Simulation summary

crystal  space group  functional  remark  mixing energy relative to SrMg4O5 and SrZn4O5 in the C2/m structure [meV atom⁻¹]
MgO5SrZn3  Cm, #8  PBEsol  doubtful: the cell and its end members may not have kept one structure  -13.03